Simulation summary

compound  symmetry  functional  average surface energy γ_avg of the Wulff particle [J/m2]  proportion of the equilibrium particle surface occupied by the dominant facet type [%]  Wulff shape flatness  crystal elongation from the Wulff construction  particle sphericity from the Wulff construction  formation energy of a 5-nanometer particle [eV atom⁻¹]
Cs₃Li₂Te₂  I4/mmm  r2SCAN+rVV10  0.17  51  2.33  1  0.82  -0.980